[PBEsol] Ti₂AuAgAl₂ in P6̄m2: calculated E_gap = 0.00 eV
[r²SCAN+SOC] CaLiSn in I4/mmm, cell parameters taken from CaLiBi: calculated E_gap = 0.00 eV
[HSE06] HgZn3Se3Te in Pmm2: E_f = -0.65 eV per atom
[MS0] MgHgSe₂ in P4̄m2: volume per atom = 27.7 A^3/atom
[LDA] NiSnF6 in R-3: magnetization M = 0.25 μB/atom
[PBEsol] Rb₂CaMgF₆ in Fm3̄m: volume per atom = 15.2 A^3/atom
[r²SCAN] zircon-type BVO, +4.5% axial strain in the [001] direction: strain energy Es = 16.91 meV/atom, axial stress under uniaxial loading (tensile positive) = 8.012 GPa
[rev-vdW-DF2] MoCu₂ in P4/mmm (remark: doubtful): mean Fermi speed = 4.451 10⁵ m/s